## a free-standing (001) film of 6 cation layers cut from monoclinic (P21/c) HfO2, with 1 × (O replaced by 2 F) on each face per 26 Å² cell
r2SCAN+rVV10 results
remark: not checked against measurements
mean cation Bader charge in cation layer 1 (counted from the surface, mean of both faces): 2.68 e
mean cation Bader charge in cation layer 2 (counted from the surface, mean of both faces): 2.65 e
mean cation Bader charge in cation layer 3 (counted from the surface, mean of both faces): 2.65 e

## gaseous BCl2(OtBu), name: (tert-butoxy)dichloroborane
ωB97X-D3(BJ) results
zero-point energy: 3.657 eV

## Al3Hf3C5 [P63/mmc], cell and coordinates from the r²SCAN meta-GGA
r2SCAN + Boltzmann transport with a constant mean free path results
remark: this method missed its lab check; so anisotropic that a polycrystal's value can lie far from the mean; numerically unsure, as it hardly conducts in one direction
apparent carrier density from the size of the mean Hall coefficient at 295 K: 1.26 ×10²² cm⁻³

## step in which adsorbed CH3NC(CH3)O and adsorbed O react to give adsorbed CH3NC(CH2)O and adsorbed OH on Ru(10-11)
rev-vdW-DF2 results
remark: this method missed its lab check; the barrier may be too low, as DFT didn't follow the whole path
activation barrier from the separately adsorbed reactants: 1.19 eV

## an extra Ru atom in silicon-rich hydrogenated amorphous silicon nitride (SiN:H) with 13% H, charge +1, mean over cells' lowest sites
r2SCAN results
remark: this method missed its lab check; the glass is a bond-switching model
distance from Ru to its nearest atom: 1.66 Å

## interstitial O in amorphous InGaZnO4, at a site where it rests at charge 0 as a peroxide ion, with O bonded to Ga at 1.91 Å, Ga at 2.08 Å, and O bonded to Zn at 2.00 Å, In at 2.17 Å
HSE06 results
remark: a learned potential made the glass; not checked against measurements, and a related check on crystals missed; a single hole may be bound too weakly; one site in one model; includes a lasting rearrangement of the glass; a lower form of another sort isn't counted
effective correlation energy U: -1.12 eV

## Al0.83Sc0.17N (wurtzite), Lu content 2.08% of cation sites, cell and ions relaxed to zero stress, one Al39Sc8LuN48 SQS cell, single ferroelectric domain
HSE06 results
remark: the same calculation in r2SCAN+rVV10 missed its lab check
piezoelectric constant d33: 10.9 pm/V
piezoelectric constant d31: -4.2 pm/V
piezoelectric constant d15: -2.8 pm/V
piezoelectric constant d33,f of a clamped film (along c): 7.09 pm/V

## 4H-SiC [P63mc], Cl on C's site, on the hexagonal site of C, net spin 0 μB at charge +3 and 1 μB at charge +2, in a metastable form at charge +3
r2SCAN results
remark: such values missed their lab check
relaxation energy (charge +3, from the geometry of charge +2): 0.61 eV
Huang Rhys factor (charge +3, from the geometry of charge +2): 11
effective phonon energy (charge +3, along the +3/+2 configuration coordinate): 50 meV
relaxation energy (charge +2, from the geometry of charge +3): 0.35 eV
Huang Rhys factor (charge +2, from the geometry of charge +3): 6.4
effective phonon energy (charge +2, along the +3/+2 configuration coordinate): 45 meV

## acetic acid adsorbed on bare Ge(100), with buckled dimers (p(2×2)), coverage 0.78 per nm², intact
RPBE-D3//r2SCAN+rVV10 results
remark: the same calculation in r2SCAN+rVV10 missed its lab check
adsorption energy (negative if bound): -0.58 eV

## interstitial O near the interfaces of HfO2 on an interfacial SiO2 layer on Si(001), interface 1 (upper (001) face of Si, against SiO2), 0.6 Å deep in Si, 2 bonded Si neighbours when charged 0, 2 when charged -2
HSE06 results
remark: one site in one model; shallow levels aren't counted
stable charge across the gap of Si: 0.00 e

## AlMe2Cl adsorbed on bare Si(100), with buckled dimers (p(2×2)), adsorbed as the whole molecule, 0.85 per square nanometre
rev-vdW-DF2//r2SCAN+rVV10 results
remark: the same calculation in r2SCAN+rVV10 missed its lab check; partly dissociated, with a bond stretched by over 18%; at best metastable, as a reacted form is lower in r2SCAN+rVV10
adsorption energy (against half a free [AlMe2Cl]2 molecule): -1.16 eV

## monoclinic P21/c HfO2 doped with 18.8% Si on the cation sites, fully relaxed, single Hf26Si6O64 SQS
LDA results
remark: not checked against measurements; the monoclinic phase is strongly distorted
shortest edge of the pseudocubic cell: 4.978 Å
middle edge of the pseudocubic cell: 4.991 Å
longest edge of the pseudocubic cell: 5.236 Å

## amorphous In-Ga-Zn-O (In:Ga:Zn = 1:3:6), O atom (bonded to 1 Ga and 3 Zn at 1.92 to 2.28 Å), pristine, quenched model 2
LAK on r2SCAN geometries results
remark: such values missed their lab check; a learned potential made the glass; the sign means little, as η is near 1
quadrupole coupling C_Q of ¹⁷O: 3.46 MHz

## reaction MoCpN* → Mo(Cp)* + N* on Mo(110)
rev-vdW-DF2 results
Mo-N distance in the transition state (breaking bond): 3.02 Å
magnitude of the transition state's imaginary frequency (rigid slab): 231 cm-1
net Bader charge on the adsorbate in the transition state: -1.77 e
zero-point correction to the forward barrier: -0.03 eV

## amorphous HfO2 capacitor with TaN(001) electrodes and 4.8 excess O atoms per nm², O atom (bonded to 1 Ta at 1.88 Å and 1 Hf at 2.04 Å with an angle of 109°; 1.8 Å into the amorphous HfO2 from the electrode's outer plane) in a stack
LAK ΔSCF on r2SCAN geometries results
remark: atoms' shifts narrowly missed their lab check; one small model of the interface; the stack has a lower, rebuilt form; the shift's zero is unsure by a few tenths of an eV
core-level O 1s binding-energy shift (relative to the mean line 3 to 5.5 Å from the metal in the amorphous HfO2): -1.09 eV

## free-standing (110) slab of polar orthorhombic (Pca21) Hf0.5Zr0.5O2 with 8 cation layers, 3 HCl adsorbed for every 37 Å² of each face, alternately stacked Hf and Zr planes, polar direction parallel to c
r2SCAN+rVV10 results
remark: not checked against measurements
mean cation Bader charge in cation layer 1 (counted from the surface, mean of both faces): 2.63 e
mean cation Bader charge in cation layer 2 (counted from the surface, mean of both faces): 2.65 e
mean cation Bader charge in cation layer 3 (counted from the surface, mean of both faces): 2.67 e
mean cation Bader charge in cation layer 4 (counted from the surface, mean of both faces): 2.67 e

## gas-phase dissociation GaMe2(Me-amd) → GaMe2 + Me-amd, Me-amd: N,N'-dimethylacetamidinato
B2GP-PLYP-D3(BJ)//ωB97X-D3(BJ) results
remark: not checked against measurements
bond dissociation energy at 0 K: 4.35 eV

## bare Rh(111) surface, C atom (in C6H14NSi; bonded to 3 H and C; one of 4 alike) of reacted SiH3(NiPr2) (split into C6H14NSi (on Rh) and 3 × H (on Rh)), adsorption density 1.01 nm⁻²
PBEsol ΔSCF on r2SCAN+rVV10 geometries results
remark: not checked against measurements; other products may be lower; the hole is probably overscreened in this small cell; a charge-transfer final state, so the main line may lie higher
core-level C 1s binding-energy shift (relative to C bonded to 3 H and C in gaseous SiH3(NiPr2), after adding the adsorbate-free surface's work function): -0.43 eV

## gas-phase reaction Al(Me-amd)Cl2 → Al(CH3)Cl2 + CH3NCNCH3, Me-amd: N,N'-dimethylacetamidinate
CCSD(T)//PBE0-D3(BJ) results
remark: the same calculation in ωB97M-V missed its lab check on main-group barriers; the saddle lies below the separated products; a bond opens before this saddle, over an unknown barrier
activation enthalpy at 298 K (one step): 256.5 kJ/mol

## β-Si3N4, antimony substitutional on nitrogen, 3-fold Si-coordinated N site, mean distance 1.74 Å, total magnetic moment 1 μB for q = +1 and 0 μB for q = 0
HISS results
remark: it has rearranged away from the named sites; one charge is never the lowest (negative U); such values missed their lab check
vertical emission energy if radiative (electron capture at charge +1): 3.03 eV
vertical photoionization energy (electron release from charge 0): 5.67 eV
vertical emission energy if radiative (hole capture at charge 0): 0.96 eV
vertical photoionization energy (hole release from charge +1): 3.59 eV

## zinc-blende Si0.5Ge0.5, vacancy on the silicon sublattice complexed with a vacancy on the germanium sublattice, an ordered alloy, charge -2, spin 1, about Cs symmetry, nucleus: Si with 3 Ge at 2.47 to 2.62 Å and 2 Si at 2.77 to 2.79 Å, 4.33 Å from the atom with the most spin
HSE06 results
remark: rough, as it's sensitive to the k-mesh; the isotropic part lacks core polarization
isotropic ²⁹Si hyperfine coupling a: -32.2 MHz
axial ²⁹Si hyperfine coupling b (A∥ = a + 2b): -0.37 MHz

## amorphous Ga-Zn oxide (Ga:Zn = 1:5), O atom (bonded to 4 Zn; 2.91 Å from the defect) at an O vacancy holding two H (charge +2; as one H on metal and a hydroxyl; the missing O was bonded to 4 Zn; nearest metals Zn at 2.1 Å, Zn at 2.2 Å, Zn at 2.3 Å, Zn at 2.8 Å and Zn at 3.7 Å)
r2SCAN results
remark: such values missed their lab check; a learned potential made the glass
quadrupole coupling C_Q of ¹⁷O: 3.24 MHz
field-gradient asymmetry η: 0.50

## solid B3N3H3Br3 (SMILES BrB1NB(Br)NB(Br)N1), molecular crystal, space group Pnma, 4 formula units per primitive cell
rev-vdW-DF2 results
remark: this method missed its lab check on differences between like compounds; probably too high, as the crystal has no thermal expansion or disorder
sublimation entropy at 298 K and 1 bar: 186 J/(mol K)

## wurtzite GaN, iridium interstitial, net spin moment: 1 μB for charge 0, 0 μB for charge -1
r2SCAN results
remark: such barriers missed their lab check, and real ones can be far lower
classical capture barrier from the configuration-coordinate curves (electron capture at charge 0): 0.02 eV
Marcus capture barrier (electron capture at charge 0): 0.02 eV
Marcus capture barrier (hole capture at charge -1): 1.00 eV

## (101) Ni2Si surface [Pnma], outer planes as cut: Ni/Si/Si/Ni at depths of 0.0/0.3/1.1/1.3 Å, axes: 5.0 × 3.7 × 7.0 Å
r2SCAN+rVV10//rev-vdW-DF2 results
remark: not checked against measurements
surface energy (at mid-range chemical potentials): 2.5 J/m²

## disordered RuO2 layer on Ru(0001), with 3.8 OH per nm² (a model of ruthenium's native oxide), reaction O-H* + HfCl4 → O-HfCl3* + HCl, 1.57 nm² cell
RPBE//r2SCAN+rVV10 results
remark: r2SCAN+rVV10 missed its lab check on barriers; a structure isn't fully relaxed; its electronic state is in doubt; one patch of a glass that a learned potential made
transition-state energy (relative to the separated reactants): 0.95 eV

## cleavage of the SiF–Cl bond in gas-phase SiFCl
r2SCAN-D4//ωB97X-D3(BJ) results
remark: not checked against measurements
bond dissociation energy at 0 K: 4.65 eV

## S replacing Ru at the coincidence interface between RuAl(110) and Ti(0001), 1.26 nm² of interface per solute atom, supercell with 10:18 surface cells, rotation angle 5.3°, in-plane strains in Ti of -2.2% and -4.2%
RPBE results
remark: not checked against measurements; an idealized interface, with no sites tried inside the Ti; the solute relaxes over 1 Å off that site
segregation energy from a substitutional site in bulk RuAl (negative if bound) (most stable site): -1.13 eV

## aqueous Si–O bond cleavage in the low-k SiCOH model cluster Si(CH3)3–OSiH3 by H2O with the assistance of ethylenediamine, 1 M etchant, 3 more waters treated explicitly, associative channel
PBE0-D3(BJ)/SMD//B3LYP-D4 results
remark: this method missed its lab check
Gibbs energy of the reactant complex relative to the separated reactants (25 °C): 22.0 kJ/mol
Gibbs energy of the first transition state relative to the separated reactants (Si-O forms and H transfer, 25 °C): 90.7 kJ/mol
Gibbs energy of the intermediate relative to the separated reactants (adduct, 25 °C): 85.9 kJ/mol
Gibbs energy of the second transition state relative to the separated reactants (Si-O breaks, 25 °C): 88.6 kJ/mol
Gibbs energy of the product complex relative to the separated reactants (25 °C): 20.5 kJ/mol

## amorphous In-Ga-Zn-O (In:Ga:Zn = 2:1:1), Ga atom (bonded to 4 O; 2.67 Å from the defect) at an O vacancy holding one H (charge +1; as H on metal; the missing O was bonded to 2 In and 1 Ga; nearest metals In at 2.1 Å, In at 2.4 Å, Zn at 2.6 Å, Ga at 2.7 Å and Zn at 3.1 Å)
HSE06 on r2SCAN geometries results
remark: such values missed their lab check; a learned potential made the glass; the sign means little, as η is near 1
quadrupole coupling C_Q of ⁷¹Ga: -30.4 MHz

## clean silicon (001) 2×1 surface with one gallium atom in the nearest like top-layer site not bonded to the site, reaction BH3(g) → BH2* + H* (dissociative adsorption) at the two atoms of one dimer (bare Si and bare Si), in-plane supercell area 2.36 nm²
r2SCAN+rVV10 results
zero-point correction to the activation barrier (from the adsorbed state): -0.05 eV
zero-point correction to the transition-state energy (relative to the separated reactants): 0.06 eV
zero-point correction to the adsorption energy before reaction: 0.11 eV
zero-point correction to the reaction energy (from the separated reactants to the product): 0.07 eV

## α-cristobalite SiO2(101) with 4.9 single silanols per nm², band of the O-H stretch of OH bonded to Hf (the higher in wavenumber of 2 such; one mode per cell) at the reacting site after the step Hf-O-H* + SiCl4 → Hf-O-SiCl3* + HCl (earlier: HfCl4 binds at O-H and loses Cl as HCl, then H2O replaces the grafted group's Cl with OH, releasing HCl (three times)), 1.6 nm² cell
r2SCAN+rVV10 results
remark: not checked against measurements; the product may have lower forms
infrared intensity (per cell, field normal to the surface): 6.7 km/mol